GGA-PBEsol predicts that monoclinic Pb1 S2 Sn1(010) surface in C2/m (8.2 Å film) (remark: doubtful: the cells may differ in a second way, such as a distortion that only some of them made, so their differences needn't come from the stated change) has an IP of 4.46 eV.